Calculated properties

InGa$_2$SbAs$_2$ [P3m1] was studied in PET-OMAD-S (machine-learned potential), where its Hill shear modulus equals 28.14 GPa, its Young's modulus (Voigt–Reuss–Hill average) equals 71.93 GPa, its elastic stiffness constant C$_{11}$ equals 96.22 GPa, its elastic stiffness constant C$_{12}$ equals 34.43 GPa, its elastic stiffness constant C$_{13}$ equals 29.46 GPa and its elastic stiffness constant C$_{33}$ equals 106.9 GPa. Within DFT (r2SCAN), HfSiC$_2$ [P6$_3$mc] is found to have an elastic stiffness constant C$_{13}$ of 122.0 GPa, an elastic stiffness constant C$_{33}$ of 283.1 GPa and an elastic stiffness constant C$_{44}$ of 37.93 GPa. Within WC, W$_5$Co [Cmmm] (at 2.5 GPa) is found to have an electronic DOS in a window of about ±0.2 eV centered on the Fermi energy of 0.898 states/eV per atom, a spin polarisation near the Fermi level of -18.31 % and a maximum site-projected spin moment of 1.249 Bohr magnetons. Within DFT-PBE, MAX-phase V$_2$GaN (+2% uniaxial strain along [0001]) is found to have a cell length a of 2.901 angstrom, a cell parameter along the c axis of 13.02 angstrom, a volumetric mass density of 6.493 g/cc, an average nearest-neighbor distance ⟨d$_{NN}$⟩ of 2.185 angstrom, a minimum first-shell coordination distance d$_{min}$ of N of 2.003 angstrom and a longest N bond length in the first coordination shell of 2.003 angstrom. As measured, unstrained V2GaN (Cr2AlC type, P63/mmc) has c = 12.93 Å. Within DFT (r2SCAN), LaSb$_2$AlO$_6$ [R3] (at 7.5 GPa) is found to have a calculated smallest valence-to-conduction band gap at the same k-point of 2.933 eV. Within DFT (r2SCAN), ordered Sn$_{0.5}$Si$_{0.25}$Ge$_{0.25}$O$_2$ [P1] (+0.8% biaxial strain in the (010) plane) is found to have an E$_{strain}$ of 0.345 meV/atom and an average in-plane stress (tensile positive) of 0.384 GPa. Within DFT-PBEsol, ordered Si$_{0.1}$Ge$_{0.9}$ [R3m] is found to have a formation energy of 0.0 eV/atom. Within DFT-PBE, S [P3$_1$21] (remark: doubtful: it relaxed to a cell whose proportions differ from the given one's by over 8%) is found to have a lowest optical-branch frequency at the BZ center (negative for an imaginary mode) of 54.78 cm⁻¹.